First-principles data

lithium thorium bromide (Li2ThBr6) [#162], nanosheet, 2-layer stack by rVV10 -> IP 7.49 eV
Sc3CoIn2 [P4/mmm] by DFT-LDA -> net spin moment 0.03 μB per atom
strontium chromium fluoride (SrCrF4) [#140] by r2SCAN meta-GGA -> max. atomic spin moment ms 3.246 μB
pyrite-type GeN2 (001) [#205], 11.7 Å thick by HSE06 hybrid DFT -> surface energy 1.83 J/m^2